First-principles data

orthorhombic MgGeN2 in Pna21, Ge on Mg's site by r2SCAN with HSE06 band edges (remark: further charges may be stable) → E(+2/0) - E$_{VBM}$ 3.15 eV, E$_{CBM}$ - E(+2/0) 0.99 eV